DFT results

r²SCAN+rVV10 gives HfF4 on amorphous SiO2 with 4.1 OH/nm² (undissociated, 0.69 molecules/nm²) (remark: one small patch, and a learned potential made the glass; the surface is metastable, as it has a lower form) a shortest bond from adsorbate Hf to surface O of 2.29 Å, a shortest hydrogen bond donated by surface O-H groups, H···F distance of 1.82 Å and a largest change in Hf-F bond length on adsorption of 0.111 Å.

r²SCAN+rVV10 gives Hf(NMe2)4 adsorbed on hydroxylated β-Ga2O3(010), with 5.8 terminal OH and 5.8 bridging OH per nm² (undissociated, 0.73 molecules/nm²) (remark: at best metastable, as a reacted form is lower in r2SCAN+rVV10) a shortest bond from adsorbate Hf to surface O of 2.17 Å, a shortest bond from adsorbate N to surface Ga of 2.11 Å, a shortest hydrogen bond donated by surface O-H groups, H···N distance of 1.84 Å, a largest change in Hf-N bond length on adsorption of 0.275 Å, a largest change in C-N bond length on adsorption of 0.029 Å and a largest change in C-H bond length on adsorption of -0.013 Å.

r²SCAN+rVV10 gives Hf(MeCp)2Me(OMe) adsorbed on bare Cu2O(111) (undissociated, 0.81 molecules/nm²) (remark: at best metastable, as a reacted form is lower in r2SCAN+rVV10) a shortest bond from adsorbate Hf to surface O of 2.18 Å, a shortest bond from adsorbate C to surface Cu of 2.16 Å, a shortest bond from adsorbate O to surface Cu of 1.91 Å, a shortest bond from adsorbate H to surface Cu of 1.87 Å, a largest change in Hf-O bond length on adsorption of 0.338 Å and a largest change in Hf-C bond length on adsorption of 0.149 Å.

rev-vdW-DF2 gives HfI4/(2×2)-O/Ir(111) with a quarter monolayer of fcc-site O (undissociated, 0.98 molecules/nm²) (remark: partly dissociated, with a bond stretched by over 18%; at best metastable, as a reacted form is lower in r2SCAN+rVV10; a bond of the surface opens) a shortest bond from adsorbate Hf to surface O of 1.87 Å.

r²SCAN+rVV10 gives Hf(OMe)4 adsorbed on bare monoclinic WO3(001) (coverage 0.92 per nm², intact) (remark: partly dissociated, with a bond stretched by over 18%) a shortest bond from adsorbate Hf to surface O of 2.25 Å, a shortest bond from adsorbate O to surface W of 2.11 Å, a largest change in Hf-O bond length on adsorption of 0.440 Å and a largest change in C-O bond length on adsorption of 0.047 Å.